At the DFT-PBEsol level, Au1 F4 Sc1 (space group R3̄m) shows a formation energy of -2.55 eV/atom.